- Co3 Ge1 Si2 (space group P6/mmm, hexagonal): DFT-r2SCAN % change in a per 1% change in cell volume 0.33, % change in c per 1% change in cell volume 0.33
- AgPb4O4Cl (space group P4/n): DFT-HSE06 ε_∞ 5.05, index of refraction (n) 2.25, refractive index anisotropy (Δn) 0.034, reflectance in the transparent region below the gap 0.148, optical polarizability 28.5 Å³ per formula unit
- Hg3O2Cl2 (space group P21/c), holes: r2SCAN + SOC (remark: The undoped crystal's own electrons and holes change the coefficient by 10 μV/K or more up to 10¹⁹ per cm³ at 600 K and up to 10²⁰ at 900 K, and the second set's often at heavier doping and lower temperature too. Those values, of which some even have their sign reversed, hang on the gap, and on giving electrons and holes the same relaxation time. r2SCAN usually makes a gap too narrow. HSE06 gives these bands a gap of 1.29 eV) maximum PF/τ at room temperature 15 ×10¹⁰ W/(m K² s), maximum PF/τ at 600 K 28 ×10¹⁰ W/(m K² s), maximum PF/τ at 900 K 33 ×10¹⁰ W/(m K² s)
- Gd1 K1 S2 (space group R-3m, rhombohedral): r2SCAN+rVV10 specific isochoric heat capacity c_v at T = 298 K 0.360 J/g·K
- Cr1 Mo1 O6 Si1 (space group P4_2nm, tetragonal): r2SCAN+U root mean square atomic displacement (Cr, ∥ c, 298 K) 0.049 angstrom, rms vibrational amplitude of chromium in a direction perpendicular to c at 298 K 0.050 angstrom, root mean square atomic displacement (Mo, ∥ c, 298 K) 0.045 angstrom, rms vibrational amplitude of molybdenum in a direction perpendicular to c at 298 K 0.049 angstrom, root mean square atomic displacement (Si, ∥ c, 298 K) 0.051 angstrom, rms vibrational amplitude of silicon in a direction perpendicular to c at 298 K 0.054 angstrom
- As1 Cd2 P3 Sn2 (space group C2, monoclinic), conduction electrons: HSE06 + SOC maximum PF/τ at 900 K with a Seebeck coefficient of at least 100 μV/K in magnitude 5.3 ×10¹⁰ W/(m K² s)
- double perovskite Sr2HoSbO6, 600 K: DFT-r2SCAN frequency at 50% cumulative lattice thermal conductivity for 100 nm grains 63 cm^-1, frequency at 90% cumulative lattice thermal conductivity for 100 nm grains 249 cm^-1
- Ir2 S3 (space group Pbcn, orthorhombic), 300 K: DFT-r2SCAN percentage ratio of third-order to harmonic forces under classical thermal sampling 10, % of heat-carrying phonon scattering from 4ph processes 3, wave-like tunneling share of κ_L in percent 0.00